A 2D form of trigonal tungsten sulfide selenide (P-3m1) (2-layer stack) was studied in LDA, where its ionization energy equals 5.85 eV.

Within LDA, a (11-20) film of GaAlN2 (about 8 Å thick, with Sc for the outermost Al) is found to have an electron affinity of 2.68 eV.

Within GGA-PBEsol, a trigonal MgSn2Br6(10-10) slab (P-31m) (thickness t = 12.3 Å) is found to have an ionization energy of 5.98 eV.

Within PBE+D3(BJ), a 2D form of monoclinic HfZrSe2Te2 (Pm) (2-layer stack) (remark: doubtful: the k-mesh, or the interpolation on it, may be too coarse) is found to have a density of states within about 0.2 eV of the Fermi level of 0.201 states/eV per atom.

a matlockite-type BaFCl(100) slab (thickness t = 10.9 Å) was studied in GGA-PBE (remark: doubtful: it includes the strain energy of another functional's geometry), where its surface energy equals 0.39 J/m².

BaSrRh4Ge4 (C2/m) was studied in GGA-PBEsol, where its volume equals 19.4 Å³ per atom.

monoclinic La4ScAlLu2O12 (Cm) was studied in GGA-PBE, where its formation energy equals -3.35 eV per atom.

Within GGA-PBE, the (100) surface of TiTa (Cmmm) (9.7 Å film) (remark: doubtful: it includes the strain energy of another functional's geometry) is found to have a surface energy of 2.00 J/m².